| Compound | Space group | System | Theory | Result |
|---|---|---|---|---|
| α-aluminum(III) oxide | No. 167 | manganese at an interstitial site, q = +3, 2 unpaired spins | DFT (r2SCAN) | d(Mn–O) for the 6 closest O atoms 1.91 angstrom; stretching force constant between manganese and each of its 6 nearest oxygen atoms 11.3 eV/Å²; d(Mn–Al) for the 2 closest Al atoms 2.26 angstrom; stretching force constant between manganese and each of its 2 nearest aluminum atoms 10.6 eV/Å² |
| β-gallium sesquioxide | No. 12 | manganese atom occupying a gallium lattice site, Ga_oct site, q = +1, 3 unpaired electrons | DFT (PBEsol) | d(Mn–O) for the 3 closest O atoms 1.88 angstrom; stretching force constant between manganese and each of its 3 nearest oxygen atoms 7.5 eV/Å²; Mn–O distance (4th nearest O atom) 1.94 angstrom; spring constant along the line from manganese to the 4th closest oxygen atom 5.2 eV/Å²; distance from Mn to each of its 5th through 6th closest O neighbors 1.98 angstrom; radial spring constant between manganese and the 5th to 6th closest oxygen atoms 3.3 eV/Å² |